Calculated properties

Q: What does TASK give for I-site Se (SeI) (site 1 of 2) in I2O15S4 (No. 1) (x_Se = 25%) (remark: doubtful: differences from other cells or methods may come from unequal k-meshes, smearings or other settings)?
A: The largest spin moment on one atom is 0.570 μB.

Q: What does r2SCAN meta-GGA give for a neutral P-on-S antisite in a sheet of YZnPS (32-atom cell) (remark: doubtful)?
A: The ionization energy is 6.25 eV.

Q: What does PET-OMAD-S (machine-learned potential) give for HfSiTa (No. 69)?
A: The volume is 17.4 Å³ per atom.

Q: What does r2SCAN meta-GGA give for a (10-11) film of LaCu2P2 (about 12 Å thick (on the ordered crystal's own axes), with Gd for the outermost La)?
A: The magnetic moment is 0.71 μB per atom.